First-principles data

Compound	Case	Functional	Remark	Result
Al(Me-amd)Cl2 adsorbed on Al/Cu-terminated η2-CuAl(001) (axes b < c < a)	Me-amd: N,N'-dimethylacetamidinate	r2SCAN+rVV10//rev-vdW-DF2	the same calculation in rev-vdW-DF2 missed its lab check	adsorbate binding energy (negative = attractive) -2.19 eV; formation energy E_f with respect to solid aluminum and gaseous CH4, NH3, HCl and H2 -0.80 eV
MeOH adsorbed on bare 4H-SiC(11-20)	coverage 0.93 per nm², intact	ωB97M-V//r2SCAN+rVV10	the same calculation in r2SCAN+rVV10 missed its lab check; at best metastable, as a reacted form is lower in r2SCAN+rVV10	electronic adsorption energy ΔE_ads, exothermic negative -1.79 eV
Cp2Mg/Pt(111), bare surface	molecular adsorbate, areal density 0.94 nm⁻²	rev-vdW-DF2	the same calculation in r2SCAN+rVV10 missed its lab check; partly dissociated, with a bond stretched by over 18%	electronic adsorption energy ΔE_ads, exothermic negative -2.82 eV
1,3-C6H8 on CH2CHCH2-precovered Rh(111) (3.0 nm⁻²)	1.01 nm² cell, chd: 1,3-cyclohexadiene	RPBE//rev-vdW-DF2	the same calculation in rev-vdW-DF2 missed its lab check on clean surfaces; the layer rearranges into a higher form than its reference, and a lower one may exist	adsorbate binding energy (negative = attractive) 1.37 eV; ΔΔE_ads vs. clean surface (positive = weaker binding) 2.07 eV
acetylacetone (enol) adsorbed on Si(111), with one OH on each top Si atom	molecular adsorbate, areal density 0.87 nm⁻²	r2SCAN+rVV10	not checked against measurements; an idealized termination	electronic adsorption energy ΔE_ads, exothermic negative -0.84 eV
Al(CH3CH(CH2)CH3)2(Me-amd) adsorbed on Al-terminated Ni2Al3(10-11)	Me-amd: N,N'-dimethylacetamidinate	r2SCAN+rVV10//rev-vdW-DF2	the same calculation in rev-vdW-DF2 missed its lab check	adsorbate binding energy (negative = attractive) -2.49 eV; reaction energy to form it from solid aluminum and gaseous CH4, NH3 and H2 7.15 eV
Ru(EtCp)2 adsorbed on bare Si0.5Ge0.5(100), with buckled dimers (p(2×2))	molecular adsorbate, areal density 0.82 nm⁻²	RPBE-D3//r2SCAN+rVV10	the same calculation in r2SCAN+rVV10 missed its lab check; partly dissociated, with a bond stretched by over 18%; one random arrangement of the alloy	electronic adsorption energy ΔE_ads, exothermic negative -1.26 eV
PH3 adsorbed on Ge(110), with one H on each top Ge atom	coverage 0.74 per nm², intact	rev-vdW-DF2//r2SCAN+rVV10	not checked against measurements	electronic adsorption energy ΔE_ads, exothermic negative -0.15 eV
ZrCp(NMe2)3 adsorbed on amorphous Al2O3 with 7.2 F per nm²	molecular adsorbate, areal density 0.45 nm⁻²	RPBE-D3//r2SCAN+rVV10	not checked against measurements; one small patch, and a learned potential made the glass; the surface is metastable, as it has a lower form; a bond of the surface opens	electronic adsorption energy ΔE_ads, exothermic negative -2.36 eV
CH3I on Al-terminated D0₂₃-ZrAl3(110)	-	optB88-vdW//rev-vdW-DF2	the same calculation in rev-vdW-DF2 missed its lab check	adsorbate binding energy (negative = attractive) -0.54 eV; formation energy relative to CH4(g), HI(g) and H2(g) 0.09 eV
adsorbed F atom on B-precovered Ir(111), B precoverage 23.3 × 10¹⁴ cm⁻²	1.03 nm² of surface per periodic cell	optB88-vdW//rev-vdW-DF2	the same calculation in rev-vdW-DF2 missed its lab check on clean surfaces; the search may have missed a lower arrangement of the layer	adsorbate binding energy (negative = attractive) -5.58 eV; ΔΔE_ads vs. clean surface (positive = weaker binding) -1.97 eV
Ni(EtCp)2 adsorbed on Al/Ni-terminated NiAl(110) precovered with 21.9 Ni per nm²	1.64 nm² of surface per periodic cell	r2SCAN+rVV10//rev-vdW-DF2	the same calculation in rev-vdW-DF2 missed its lab check on clean surfaces; may include the slab's own magnetism; the program warned about an electronic state	adsorbate binding energy (negative = attractive) -2.18 eV
Al(C2H5)3 adsorbed on Al-terminated Al3Ta(110) with 17.2 × 10¹⁴ atoms/cm² of predeposited Al	1.4 nm² of surface per periodic cell	rev-vdW-DF2	this method missed its lab check on clean surfaces	adsorbate binding energy (negative = attractive) -0.96 eV
NO on chlorinated monoclinic HfO2(-111) with 2.3 singly coordinated (terminal) and 6.9 bridging Cl per nm²	molecular adsorbate, areal density 0.76 nm⁻²	HSE06-D3//r2SCAN+rVV10	not checked against measurements	electronic adsorption energy ΔE_ads, exothermic negative -0.17 eV
iPrOH adsorbed on fluorinated rutile SnO2(110), with 4.7 terminal F and 4.7 bridging F per nm²	molecular adsorbate, areal density 0.78 nm⁻²	r2SCAN+rVV10	not checked against measurements; depends on the slab's thickness	electronic adsorption energy ΔE_ads, exothermic negative -1.03 eV
SiH3CH3 adsorbed on Ni/Si-terminated NiSi(111) precovered with 1.7 CH2CHCH2 per nm²	1.16 nm² cell	RPBE//rev-vdW-DF2	the same calculation in rev-vdW-DF2 missed its lab check on clean surfaces	adsorbate binding energy (negative = attractive) 0.22 eV; ΔΔE_ads vs. clean surface (positive = weaker binding) 0.07 eV